Q: What does r2SCAN+rVV10 give for a lone Fe adatom at a step of Au(100) whose edge runs along a close-packed row?
A: The d(Au)_min at the bottom of the step is 2.54 angstrom, the Bader atomic charge at the step foot is 0.77 e and the unsigned Hirshfeld atomic spin moment at the foot of the step is 3.43 μ_B.